Simulation summary

Compound; Space group; Case; Method; ε_misfit on AlN(0001) (best simple lattice match) [%]; MCIA on AlN(0001) (mismatch ≤ 2%) [Å²]
Mg2Al4ZrSiN8; P1; substrate: AlN(0001); r2SCAN meta-GGA; 4.5; 176